At the r²SCAN level, tetragonal NiPdAl2Si2 (P-4m2) shows a formation energy of -0.53 eV per atom. According to r²SCAN+rVV10, rhombohedral Ba3GeO (R-3c) has a formation energy of -1.56 eV per atom. According to r²SCAN, tetragonal Ta2W9Sn (I4/mmm) has a formation energy of -0.03 eV per atom. At the r²SCAN level, Cm3O (P-3m1) shows a formation energy of -1.38 eV per atom.